{"compound": "rhombohedral GaSCl", "space_group": "R3m", "method": "r2SCAN+D3(BJ)", "volume [Å³/atom]": 23.2}
{"compound": "Rh3Co", "space_group": "P63/mmc", "method": "DFT-PBEsol", "remark": "doubtful", "density of states within about 0.2 eV of the Fermi level [states/eV per atom]": 1.279}
{"compound": "rhombohedral Hf3CrN4", "space_group": "R-3m", "method": "rMS-RPBEl", "remark": "doubtful: it includes the strain energy of another functional's geometry", "formation energy [eV/atom]": -1.30}
{"compound": "tetragonal InAl4As4Sb", "space_group": "I-4m2", "method": "vdW-DF3-opt1", "volume [Å³/atom]": 25.2}
{"compound": "orthorhombic CoCu3", "space_group": "Cmcm", "system": "all spins aligned parallel", "method": "hybrid DFT (HSE06)", "computed band gap [eV]": 0.00}
{"compound": "orthorhombic PdCrO4", "space_group": "Cmmm", "system": "up-up-down spin configuration", "method": "hybrid DFT (HSE06)", "net magnetic moment [μB/atom]": 0.11}
{"compound": "monoclinic AuBiTe", "space_group": "C2/c", "system": "under biaxial strain of +1.6% in the (001) plane", "method": "DFT-PBEsol", "remark": "doubtful: it relaxed to a cell whose proportions differ from the given one's by over 8%", "volume [Å³/atom]": 27.7}
{"compound": "trigonal CdZn2SeTe2", "space_group": "P3m1", "method": "WC", "volume [Å³/atom]": 27.8}
{"compound": "rhombohedral GaAl3P3Bi", "space_group": "R3m", "method": "HISS+SOC", "mean electron effective mass [m_e]": 0.26}
{"compound": "trigonal TiSn2SSe5", "space_group": "P3m1", "method": "evGW0@r2SCAN", "computed smallest direct gap [eV]": 1.596}
{"compound": "Ag8Li", "space_group": "P-3m1", "system": "on the lattice of Ag8Cu", "method": "vdW-DF-cx", "density of states within about 0.2 eV of the Fermi level [states/eV per atom]": 0.273}
{"compound": "tetragonal Ti4Fe2IrRh", "space_group": "P4/mmm", "method": "DFT-PBEsol", "volume [Å³/atom]": 13.6}